First-principles data

According to LDA, PbMg2O4 (P4122) (compare: structure) has a volume in the local-density approximation of 11.88 Å³ per atom and an E_form calculated within the LDA of -2.201 eV atom⁻¹. According to LDA, trigonal HfMg2N2 (P-3m1, #164) (compare: mixture) has a volume in the local-density approximation of 12.88 Å³ per atom and an E_form calculated within the LDA of -1.331 eV atom⁻¹.